First-principles data

Formula, System, Functional, Remark, Result
amorphous oxide of In and Ga in the atomic ratio 2:1, "O atom (bonded to 4 In; 3.60 Å from the defect) at an O vacancy (charge 0; the missing O was bonded to 2 In and 1 Ga; nearest metals Ga at 1.5 Å, In at 1.9 Å, In at 2.4 Å, In at 3.2 Å and Ga at 3.3 Å)", LAK on r2SCAN geometries, such values missed their lab check; a learned potential made the glass, quadrupole coupling C_Q of ¹⁷O 2.52 MHz
amorphous oxide of Ga and Zn in the atomic ratio 1:1, "O atom (neighbours Ga at 1.88 Å (which has 4 O), Ga at 1.91 Å (4 O), Zn at 1.91 Å (3 O); 2.35 Å from the defect) at an O vacancy (charge +2; the missing O was bonded to 1 Ga and 3 Zn; nearest metals Ga at 2.1 Å, Zn at 2.2 Å, Zn at 2.3 Å, Zn at 2.4 Å and Zn at 3.7 Å)", LAK on r2SCAN geometries, such values missed their lab check; a learned potential made the glass, quadrupole coupling C_Q of ¹⁷O 6.10 MHz; field-gradient asymmetry η 0.74
amorphous oxide of In and Ga in the atomic ratio 1:2, "O atom (bonded to 1 In and 2 Ga at 1.78 to 2.05 Å), pristine, quenched model 7", HSE06 on r2SCAN geometries, such values missed their lab check; a learned potential made the glass, quadrupole coupling C_Q of ¹⁷O 5.02 MHz
amorphous In-Ga-Zn oxide (In:Ga:Zn = 1:1:2), "O atom (bonded to 1 In and 2 Zn; 3.62 Å from the defect) at an O vacancy with one H 3.1 Å away (charge -1; as H on metal; the missing O was bonded to 1 In, 1 Ga and 2 Zn; the metals nearest to the vacant site are In at 1.7 Å, In at 2.1 Å, Zn at 2.2 Å, Ga at 2.7 Å and Zn at 3.2 Å)", r²SCAN, "such values missed their lab check; a learned potential made the glass; metals trap two of the electrons, and in HSE06 such forms are almost never as stable as charge +1; includes a lasting rearrangement of the glass", quadrupole coupling C_Q of ¹⁷O 4.86 MHz; field-gradient asymmetry η 0.34
amorphous InGaZnO_x (In/Ga/Zn molar ratio 1/4/1), "O atom (bonded to 1 Ga and 3 Zn; to 1 Ga and 2 Zn without the defect; 3.11 Å from the defect) at an O vacancy (charge +2; the missing O was bonded to 1 In, 1 Ga and 1 Zn; nearest metals Ga at 2.0 Å, Zn at 2.3 Å, In at 2.8 Å, Ga at 3.1 Å and Zn at 3.1 Å)", LAK on r2SCAN geometries, such values missed their lab check; a learned potential made the glass; includes a lasting rearrangement of the glass, quadrupole coupling C_Q of ¹⁷O -2.42 MHz
amorphous oxide of In and Ga in the atomic ratio 1:5, "O atom (bonded to 3 Ga at 1.88 to 1.91 Å), pristine, quenched model 3", HSE06 on r2SCAN geometries, such values missed their lab check; a learned potential made the glass, quadrupole coupling C_Q of ¹⁷O 7.66 MHz
amorphous In-Zn oxide (In:Zn = 1:1), "O atom (bonded to 2 In and 2 Zn at 1.94 to 2.30 Å), defect-free, quenched sample 6", r²SCAN, such values missed their lab check; a learned potential made the glass, quadrupole coupling C_Q of ¹⁷O 1.58 MHz; field-gradient asymmetry η 0.73
amorphous InGaZnO4 (cooled at 3 K/ps), "O atom (bonded to 4 In; 3.84 Å from the defect) at an O vacancy holding one H (charge +1; as H on metal; the missing O was bonded to 2 In and 2 Zn; nearest metals Zn at 1.9 Å, In at 2.0 Å, Zn at 2.3 Å, In at 2.4 Å and Ga at 3.4 Å)", HSE06 on r2SCAN geometries, such values missed their lab check; a learned potential made the glass, quadrupole coupling C_Q of ¹⁷O 1.31 MHz